Within LDA, CdAu2Ag6Zn3 in C2/m is found to have a density of states within about 0.4 eV of the Fermi level of 0.259 states/eV per atom.